Simulation summary

r2SCAN+rVV10 on rescaled rev-vdW-DF2 geometries run on atomic H overlayer on stepped Ru(10-15), H areal density 9.9 atoms nm⁻² (remark: the same calculation in rev-vdW-DF2 missed its lab check on pure metals) finished: mean adsorption energy per adsorbed H atom w.r.t. ½ H2 in the gas phase, negative if exothermic = -0.68 eV